Simulation summary

We ran r²SCAN+rVV10 on Sb$_3$Se$_4$ (C2/m) and found that its elastic tensor component C$_{11}$ is 48.3 GPa, its elastic tensor component C$_{12}$ is 27.6 GPa, its elastic tensor component C$_{13}$ is 34.3 GPa, its elastic tensor component C$_{22}$ is 68.4 GPa, its elastic tensor component C$_{23}$ is 23.7 GPa and its elastic tensor component C$_{33}$ is 45.9 GPa.

We ran r²SCAN shifted to the HSE06 gap on YScTeO$_6$ (P$\bar{3}$1c) and found that its direct absorption onset at α = 1 μm⁻¹ is 5.52 eV, its calculated offset of the absorption onset above the band gap is 0.17 eV, its direct absorption onset at α = 10 μm⁻¹ is 5.88 eV, its α at 589 nm (direct transitions only) is 0.00 per μm and its maximum theoretical PV efficiency for a 0.5-micrometer-thick absorber (direct absorption only) is 0.0 %.

We ran r²SCAN+rVV10 on GeSb$_4$S$_7$ (P$\bar{3}$m1) and found that its bulk modulus is 39 GPa.

When YSc$_2$Cu (Cmcm) is calculated with r2SCAN, the normalized volume derivative of the magnetic moment, (V/M)(dM/dV) is -0.03 and the incompressibility K is 61.3 GPa.

When ZnTa$_4$S$_8$ (F$\bar{4}$3m) is calculated with HSE06, the calculated E$_g$ (direct) is 0.62 eV, the calculated E$_g$ (with SOC) is 0.61 eV and the calculated minimum direct band gap with spin-orbit coupling is 0.61 eV.

When Ca3Si8P14 (P21/c) is calculated with r2SCAN, the average Bader volume per Ca atom is 14.9 Å³, the average Bader volume per Si atom is 10.1 Å³ and the average Bader volume per P atom is 27.9 Å³.

When Ca2CuTcO6 (P21/c) is calculated with r²SCAN+U, the copper site moment is 0.62 μ_B and the technetium site moment is -0.46 μ_B.

When CsBiO2 (C2/c) is calculated with r2SCAN, the average Bader volume per Cs atom is 35.8 Å³, the average Bader volume per Bi atom is 27.4 Å³ and the average Bader volume per O atom is 17.5 Å³.

When Yb$_5$Sn$_3$ (I4/mcm) is calculated with r2SCAN, the modulus of the Yb atomic spin moment with SO coupling is 0.09 μ_B and the total spin moment (SOC included) is 0.08 μB per formula unit.

When Pb$_2$CdS$_3$ (Imm2) is calculated with HSE06, the calculated E$_g$ (direct) is 1.53 eV, the calculated E$_g$ (with SOC) is 0.92 eV and the calculated minimum direct band gap with spin-orbit coupling is 1.09 eV.

We ran r2SCAN on EuGa$_2$(SeO$_3$)$_4$ (P2/m) and found that its ΔE$_f$ is -1.5 eV atom⁻¹.

We ran r2SCAN on K2MgZrMo4O16 (C2/m) and found that its average Bader charge of K is 0.89 e, its average Bader charge of Mg is 1.79 e, its average Bader charge of Zr is 2.77 e, its average Bader charge of Mo is 2.74 e and its average Bader charge of O is -1.08 e.

When Zn$_2$MnN$_3$ (Cmc2$_1$) is calculated with r²SCAN+SOC, the MAE/V is 0.16 MJ/m³ and the magneto-crystalline anisotropy energy E$_{MCA}$ is 0.067 meV per magnetic atom.

When Ba$_3$Fe$_2$NbO$_9$ (P$\bar{3}$m1) is calculated with r²SCAN+U, the magnetization is 0.54 T and the spin polarisation at the Fermi level is 100 %.

We ran r²SCAN+rVV10 on NaCa2Al4(CO3)4(OH)8Cl (P4/nmm) and found that its electron effective mass m* is 0.66 mₑ.

When C8H6S2 (P21/c) is calculated with r²SCAN+rVV10, the C 2p orbital occupancy per atom is 3.1, the centre of gravity of the occupied C 2p states with respect to the top of the valence band is -5.57 eV, the H 1s orbital occupancy per atom is 0.7, the centre of gravity of the occupied H 1s states with respect to the top of the valence band is -6.73 eV, the S 3p orbital occupancy per atom is 3.9 and the centre of gravity of the occupied S 3p states with respect to the top of the valence band is -3.97 eV.